{"compound": "amorphous HfO2 with 6.7 OH per nm²", "system": "reaction O-[C3H9Si]* + Hf(NO3)4 → O-Hf(NO3)3* + [C3H9Si]NO3 at a full inhibitor layer of (dimethylamino)trimethylsilane (bound by SiMe3(NMe2) + H* → SiC3H9* + C2H7N; 2.5 per nm²), 1.19 nm² cell", "method": "optB88-vdW//r2SCAN+rVV10", "remark": "not checked against measurements; one patch of a glass that a learned potential made", "transition-state energy relative to the separated reactants [eV]": 0.96, "Ea from the adsorbed state [eV]": 1.81, "ΔE_rxn (separated reactants → adsorbed products) [eV]": -0.33, "E(separated products) − E(separated reactants) [eV]": -0.72}
{"compound": "clean TiN(100)", "system": "reaction RuO4 → RuO3* + O* at a full inhibitor layer of acetic acid (bound by AcOH → C2H3O2* + ½ H2; 5.6 per nm²), less one molecule per cell,, 1.78 nm² supercell, gas pressure 10 Pa", "method": "transition-state theory on r2SCAN+rVV10", "remark": "not checked against measurements; an unconfirmed saddle; its electronic state is in doubt; the product can fall back, so it assumes a further step that takes 1 s; with estimated vibrations", "log10 of the net rate per site in s⁻¹ at 150 °C, for this reaction in the absence of competing ones": -8.8, "log10 of the net rate per site in s⁻¹ at 250 °C, for this reaction in the absence of competing ones": -6.9, "log10 of the net rate per site in s⁻¹ at 350 °C, for this reaction in the absence of competing ones": -5.6}
{"compound": "bare Cu(111)", "system": "(cyclopentadienyl)trimethoxohafnium adsorbed on a full inhibitor layer of butanethiol (bound by BuSH → C4H9S* + ½ H2; 6.1 per nm²), less one molecule per cell,, 1.48 nm² cell", "method": "rev-vdW-DF2//r2SCAN+rVV10", "remark": "not checked against measurements", "molecular ΔE_ads (negative for binding) [eV]": -0.67}
{"compound": "clean (10-10) facet of Ru", "system": "reaction Ru(EtCp)2 → C14H17Ru* + H* (by C-H scission; Ru(EtCp)2 = bis(ethylcyclopentadienyl)ruthenium) at a full inhibitor layer of aniline (bound by aniline → C6H6N* + ½ H2; 3.3 per nm²), less one molecule per cell,, 0.92 nm² periodic slab model", "method": "r2SCAN+rVV10", "remark": "not checked against measurements; crowded by its periodic images; r2SCAN+rVV10's magnetism here may be an artefact", "Ea from the adsorbed state [eV]": 0.43}